First-principles data

Q: What does r2SCAN+rVV10 give for Al2B2O7Zn (R32, #155)?
A: The formation enthalpy is -2.70 eV per atom.

Task: estimate the r2SCAN+rVV10 result for Br3CsPd (Pm-3m, #221) (no spin).
Answer: average volume per atom 28.6 Å³ per atom

Q: What does Quantum ESPRESSO (PBE, equivalent core) give for H–Si–Si(O)–H dimers at −0.5% strain?
A: The ΔBE(Si 2p, left atom) is 0.05 eV and the Si 2p chemical shift for the right-hand atom is 0.66 eV.

Task: estimate the r2SCAN+D4 result for Cd3(OH)6·2H2O (P-1, #2).
Answer: computed band gap 2.77 eV

Task: estimate the r2SCAN result for MgInRhO4 (Imma).
Answer: computed smallest direct band-gap energy Eg,dir 1.39 eV

Q: What does PBEsol against the same mixture give for P2Pt3 (Ibam, #72) (compare: mixture)?
A: The PBEsol energy relative to the mixture of competing phases is 94 meV atom⁻¹.

Task: estimate the DFT code (PBEsol) result for bulk Si with 3 C, 1 O and 1 H added (charge state −1, configuration 714855).
Answer: energy difference ΔE with respect to the starting configuration -2.54 eV

Task: estimate the r2SCAN+rVV10 result for Te2TlTm (R-3m, #166).
Answer: formation enthalpy -1.21 eV per atom

Task: estimate the r2SCAN+rVV10 result for a Hf6Mg2Na2Tc5(001) slab (I4/mmm, #139).
Answer: E_surf 0.31 J m⁻²

Q: What does r2SCAN give for CoSbTh (Pnma, #62) (no spin)?
A: The average volume per atom is 22.8 Å³ per atom.

Q: What does r2SCAN+rVV10 give for MgO5Sn2 (Cmcm, #63)?
A: The ρ is 5.50 g/cm3, the energy relative to competing phases is 69 meV atom⁻¹ and the cohesive energy (E_coh) is 5.03 eV per atom.

Task: estimate the PBE result for ThIr (Pm-3m).
Answer: net spin moment 0.00 Bohr magnetons per atom

Task: estimate the HSE06 defect energies with PBEsol corrections result for Cu2O:Na ([Na] = 10^18 cm⁻³, growth temperature 600 °C, anion share 0.4) (remark: an upper limit).
Answer: log10 of the compensating charge concentration in cm⁻³ 12

Task: estimate the r2SCAN+rVV10 result for YBiO2Br2 (Pmma).
Answer: hole self-trapping energy 0.05 eV and hole polaron level depth (ε_pol − E_VBM) 0.83 eV

Task: estimate the r2SCAN result for a Ge2LaRh(110) slab (Cmcm, #63).
Answer: work function Φ 3.14 eV

Task: estimate the BEEF-vdW result for CsGePtRb (P3m1, #156) (compare: mixture).
Answer: BEEF-vdW formation energy -0.299 eV per atom, BEEF-vdW ensemble standard deviation of the formation energy 0.168 eV per atom, uncertainty in the energy above the competing-phase mixture 74 meV atom⁻¹ and ensemble probability of stability against decomposition into its competing phases 41 %

Task: estimate the r2SCAN+rVV10 result for ThCu2As2 (P-3m1).
Answer: net spin moment 0.00 Bohr magnetons per atom

Q: What does HSE06 give for CeHP (P6_3/mmc, #194)?
A: The computed smallest direct band-gap energy Eg,dir is 0.83 eV.

Q: What does our DFT code (PBE) give for the Ca-doped Ir Σ5(310) grain boundary?
A: The grain boundary energy (GBE) is -0.079 J m⁻², the mean solute segregation energy is -2.42 eV per solute, the Rice–Wang embrittling potency is 1.05 eV per solute and the E_seg of the least bound solute is -2.42 eV.

Q: What does r2SCAN+rVV10 give for a Cl3LiMg(0001) slab (R-3, #148)?
A: The E_surf is 0.17 J m⁻².

Task: estimate the r2SCAN result for F5Sn2Tl (P2_1/m, #11).
Answer: electron effective mass 1.37 m_e

Q: What does r2SCAN+D4 give for CdI (C2/m, #12)?
A: The net spin moment is 0.00 Bohr magnetons per atom.

Q: What does r2SCAN give for the (01-12) surface of Hf4CS (R3m)?
A: The E_surf is 2.01 J m⁻².

Q: What does PBEsol give for the TiC/2.75 nm HfO2/0.4 nm SiO2 gate stack (cap plane: 1 Sc, O-plane vacancies: 3, contact-plane vacancies: 4)?
A: The work of separation W_sep is 8.41 J m⁻².

Q: What does r2SCAN+rVV10 give for Cl6PbZn (C2, #5)?
A: The ρ is 3.96 g/cm3, the energy relative to competing phases is 47 meV atom⁻¹ and the cohesive energy (E_coh) is 2.67 eV per atom.

Task: estimate the HSE06 result for BiCuK6O2 (C2/m, #12).
Answer: computed band gap 1.19 eV

Q: What does our DFT code (r2SCAN, Freysoldt) give for O3c vacancy with one Sn neighbor in HfO2 under Δμ(O) = −2 eV?
A: The E_rel (first electron) is 1.53 eV, the first-electron optical trap depth is 3.59 eV and the E_bind is 0.379 eV.

Task: estimate the r2SCAN result for an AcPt2Si2(102) slab (I4/mmm, #139).
Answer: E_surf 1.30 J m⁻²

Q: What does r2SCAN give for N2ScZr (R-3m, #166)?
A: The formation enthalpy is -2.10 eV per atom.

Q: What does r2SCAN+U give for NaMoO3 (Pm-3m)?
A: The ρ is 4.76 g/cm3, the energy relative to competing phases is 80 meV atom⁻¹ and the total DOS at the Fermi energy is 0.21 per eV per atom.

Task: estimate the r2SCAN, with faces that PET-OMat relaxed and DFT didn't result for F6GaIn (R-3, #148).
Answer: nanoparticle formation energy at a size of 5 nm, from slabs relaxed only with a machine-learned interatomic potential -2.793 eV per atom

Q: What does PBE give for BaSrPt (F-43m)?
A: The formation enthalpy is -0.62 eV per atom.